orthorhombic Ba2MnBi2 (Ibam, no. 72)
functional: r2SCAN
volume: 38.6 Å³ per atom

orthorhombic CoFeAlO4 (Imma, no. 74)
functional: r2SCAN+U
volume: 10.2 Å³ per atom